We ran DFT-HSE06 on L12 AuCu₃ (311) [Pm3̄m] (4.5 Å slab) and found that its calculated band gap is 0.0 eV. When bulk AuCu3 (Pm-3m) is measured, the band gap is 0 eV (a metal, no gap).
We ran DFT-r2SCAN on Cs₃Au₂Br (101) [P4/mmm] (8.0 Å slab) and found that its calculated band gap is 1.6 eV.
We ran HISS on the (110) surface of Sc4AgCu [P4/mmm] (9.1 Å film) and found that its calculated band gap is 0.0 eV.
We ran HISS on a (112̄0)-oriented surface of discandium carbide (Sc₂C) [R3̄m] (13.2 Å slab) and found that its calculated band gap is 0.0 eV.
We ran DD-r2SCANH on Sc₃InCr₂O₁₂ [Amm2] and found that its calculated band gap is 3.6 eV.
When Ti₆C₅O [C2/m] is calculated with DFT (LDA), the calculated band gap is 0.0 eV.
We ran DFT-HSE06 on SrZn₂InGa (100) [I4mm] (8.8 Å slab) and found that its calculated band gap is 0.0 eV.
We ran DFT-PBEsol on NaLi₂Nb₃Rh₃In₃ [Imm2] and found that its calculated band gap is 0.5 eV.